Simulation summary

Compound, Space group, System, Theory, Remark, Result
Mg5Zn, R32, -, DFT (r2SCAN), -, lattice constant a 5.345 Å; lattice constant c 15.11 Å
CsVMo2O8, -, "(10-10) film, about 15 Å thick, with W for the outermost Mo", hybrid DFT (HSE06), -, net moment 0.2 μB per atom
LiO6Si2Ti clinopyroxene, C2/c, "(001) face, 5.0 Å thick film", r²SCAN+D3(BJ), -, electron affinity 4.5 eV
CdGa4Bi4S, R3m, "(010) surface, 6.6 Å film", hybrid DFT (HSE06), -, calculated band gap 0.7 eV
Na6MgSn2, C2/m, "(010) surface, 10.9 Å film", DFT (LDA), -, work function 3.4 eV
AuNb6Rh, Pm-3, "Rh(Au)^{×}, relative to the pure elements, supercell of 32 atoms", DFT (r2SCAN), -, defect formation energy -0.7 eV
HfMoSi6Ti, P2, -, r²SCAN+SOC, -, density of states within about 0.4 eV of the Fermi level 0.269 states/eV per atom
CuHf2In, I4/mmm, "(100) face, 11.0 Å thick film", r²SCAN+rVV10, -, work function 4.2 eV
HfIr4Ni4Zr3, Cm, -, DFT-PBEsol, -, volume 16 Å³ per atom
As4CaCo4La, P4/mmm, "(101) face, 14.8 Å thick film", DFT-PBEsol, -, calculated band gap 0.0 eV
Ir2PdZr, P4/mmm, -, optB88-vdW, -, density of states within about 0.4 eV of the Fermi level 0.697 states/eV per atom
Ir2Ni, I4/mmm, "(001) face, 21.6 Å thick film", vdW-DF-C09, -, density of states within about 0.2 eV of the Fermi level 1.432 states/eV per atom
BaCaS4Sr2, Cmmm, -, DFT (r2SCAN), -, energy of formation -2.4 eV per atom
AgF4Pt, Fmmm, "Hg(Ag), site fraction 1/4", DFT-PBEsol, -, substitution energy -0.6 eV
As4BiPt4Sb3, R3, -, TPSS, doubtful: it includes the strain energy of another functional's geometry, energy of mixing from PtSbAs and PtBiAs in the P213 structure 5.876 meV/atom
B2CaH13N3, P21/c, "C(N) (site 3 of 3), site fraction 1/12", PBEsol+D3(BJ), doubtful: it includes the strain energy of another functional's geometry, substitution energy 3.6 eV
Hf2MoN2Ti, Amm2, "O(N) (next to 4 Hf, 1 Mo and 1 Ti), site fraction 1/8", DFT (r2SCAN), -, density of states within about 0.4 eV of the Fermi level 0.527 states/eV per atom
Co3Fe, P-3m1, "(10-10) face, 8.5 Å thick film", MEAM (force field), -, surface energy 2.0 J/m²
Cu2InMg, P63/mmc, "Ni(Cu), site fraction 1/12", r²SCAN+rVV10, -, density of states within about 0.4 eV of the Fermi level 0.294 states/eV per atom
HfInN2, P4/nmm, -, DFT (r2SCAN), -, density of states within about 0.4 eV of the Fermi level 0.167 states/eV per atom
C5Mo2Si3, Cm, -, DFT (r2SCAN), -, density of states within about 0.4 eV of the Fermi level 0.300 states/eV per atom
Ge3Sc5, P63/mcm, "Nb(Sc) (8-fold site), 10% Nb doping", vdW-DF3-opt1, -, density of states within about 0.4 eV of the Fermi level 0.746 states/eV per atom
MgOZr3, Pm-3m, "N(O), site fraction 1/8", SOGGA, -, substitution energy 1.2 eV
Li2GeF6, P42/mnm, "(100) surface, 9.2 Å film", N12, -, calculated smallest direct gap 3.353 eV
MoS8TaW2, Cm, "As(S) (site 1 of 8), site fraction 1/32", MACE-MPA-0 (machine-learned potential), doubtful: it includes the strain energy of another functional's geometry, substitution energy 1.6 eV
AlCuIn4O8, F-43m, "Cu(In)^{×}, simulation box of 28 atoms", GAM, -, density of states within about 0.4 eV of the Fermi level 0.284 states/eV per atom; spin polarisation near the Fermi level -66.02 %; net spin moment of the cell 2.009 μB; largest spin moment on one atom 0.461 μB
AgBSe2, I-42d, -, DFT-PBEsol, -, mean electron mass 0.37 electron masses
AlPt4Sr2Zn3, P-4m2, "Zn(Pt)^{×} (site 1 of 3), simulation box of 40 atoms", hybrid DFT (HSE06), -, density of states within about 0.4 eV of the Fermi level 0.320 states/eV per atom
In5PdY3, P31m, "In(i)^{×}, relative to the pure elements, supercell of 27 atoms", DFT (r2SCAN), doubtful: a label or description may not fit the structure that was computed, defect formation energy 2.3 eV
AgBiSTe, P4/nmm, "(100) face, 7.0 Å thick film", DFT-PBEsol, -, density of states within about 0.2 eV of the Fermi level 0.137 states/eV per atom
Bi2InY, P4/mmm, "(110) face, 11.8 Å thick film", DFT (r2SCAN), -, calculated band gap 0.0 eV
Pd3Pt4Si8Ti, Pm, "Ga(Pt) (site 3 of 4), site fraction 1/8", PET-OMat-S (machine-learned potential), -, substitution energy 2.1 eV